* amorphous In-Ga-Zn-O (In:Ga:Zn = 2:2:1), Zn atom (bonded to 4 O; 2.60 Å from the defect) at interstitial H (charge +1; as a hydroxyl; nearest metals Ga at 2.5 Å, Zn at 2.6 Å, In at 2.8 Å, In at 2.8 Å and In at 3.0 Å): HSE06 on r²SCAN geometries (remark: such values missed their lab check; a learned potential made the glass) ⁶⁷Zn quadrupolar coupling constant C_Q -20.2 MHz